Task: estimate the r²SCAN result for an extra Be atom in amorphous Ta2N (relaxed from the largest voids, mean over sites) (remark: a learned potential made the glass).
Answer: Be magnetic moment at the saddle point of the easiest hop 0.0 Bohr magnetons and closest-atom distance from Be at the transition state of the lowest-barrier diffusion hop 1.72 Å